DFT results

monoclinic Be1 Cl3 Tl1 [C2/m, monoclinic], (001) face, 10.5 Å film by GGA-PBEsol => ionization potential (IP) 6.9 eV
Ga2 Y3 Zn1, (110)-cut slab, about 10 Å thick, with In for the outermost Ga by GGA-PBEsol => vacuum work function 3.7 eV
orthorhombic Bi1 Rh4 Sb3 Sr2 [C222, orthorhombic], Sn substituting for Sb (SnSb) (5-fold site), 1 in 9 by optB86b-vdW (remark: doubtful: it includes the strain energy of another functional's geometry) => ΔE_sub 0.2 eV
tetragonal Ba2 Cu1 N2 [I4/mmm, tetragonal], (100) face, 8.0 Å film by GGA-PBEsol => electronic DOS in a window of about ±0.2 eV centered on the Fermi energy 0.749 states/eV per atom
tetragonal In1 Ir2 Zr1 [I4/mmm, tetragonal], (100) face, 6.4 Å film by HSE06 hybrid DFT => electronic DOS in a window of about ±0.2 eV centered on the Fermi energy 0.646 states/eV per atom
monoclinic Al1 Pt5 [C2/m, monoclinic], (100) face, 22.9 Å film by HISS => electronic DOS in a window of about ±0.2 eV centered on the Fermi energy 0.517 states/eV per atom
rhombohedral C1 Si7 Sn2 [R3m, rhombohedral], (11-20) face, 7.7 Å film by PET-OMAD-S (machine-learned potential) => surface energy per unit area 1.2 J m⁻²
MgCr5Se8 [F-43m] by GGA-PBEsol => spin polarization P close to the Fermi level 97.86 %, largest atomic spin magnetic moment 3.478 μB
orthorhombic Ba1 Cl2 O6 [Fdd2, orthorhombic], (010) face, 10.0 Å film by r²SCAN+rVV10 => ionization potential (IP) 7.4 eV
orthorhombic Ag1 Cu1 S4 Sb2 [Pmn2_1, orthorhombic] by HSE06 hybrid DFT => directionally averaged hole effective mass (harmonic mean) 1.272 m_0, CuSbS2–AgSbS2 mixing energy (Pnma endmembers as reference) 7.405 meV/atom
rhombohedral Hf3 S2 Se1 Te3 [R3, rhombohedral], free-standing 2D crystal, 4 layers by HSE06+D3(BJ) (remark: doubtful: the run may have ended in a false, metastable or unconverged electronic or spin state) => calculated bandgap 0.2 eV
monoclinic Mo2 S5 Te1 W1 [Cm, monoclinic], free-standing 2D crystal, 2 layers by r2SCAN meta-GGA (remark: doubtful) => ionization potential (IP) 4.5 eV
Pt4Cu3Al [C2/m], (100) surface, 5.9 Å film by GGA-PBEsol => electronic DOS in a window of about ±0.2 eV centered on the Fermi energy 0.505 states/eV per atom
CaYAuAg [F-43m] by GGA-PBEsol => electronic DOS in a window of about ±0.4 eV centered on the Fermi energy 0.651 states/eV per atom
VNbCSn [P-6m2] by r²SCAN+D3(BJ)-ATM => volume per atom 14 Å3/atom
orthorhombic Ni5 Si1 [Cmmm, orthorhombic] by GGA-PBEsol => electronic DOS in a window of about ±0.2 eV centered on the Fermi energy 1.197 states/eV per atom, spin polarization P close to the Fermi level -18.60 %, GH 92.30 GPa, Young's modulus E in the Hill approximation 245.0 GPa, largest atomic spin magnetic moment 0.123 μB, Poisson's ratio (Hill) 0.327